First-principles data

monoclinic Au3C6K2Na (C2/m)
functional: DFT-HSE06
remark: doubtful: it includes the strain energy of another functional's geometry
excess enthalpy over a mechanical mixture of P4/mmm NaAuC2 and P4/mmm KAuC2: 12.29 meV atom⁻¹